Simulation summary

With r²SCAN, we obtain for orthorhombic Hg₂Pt₂Ga in Immm, No. 71 a cell volume per atom of 18.9 A^3/atom.

Calculations on TaTiNb5Pd in Immm (+1.2% uniaxial strain along [100]) with BEEF-vdW yield a cell volume per atom of 17.6 A^3/atom.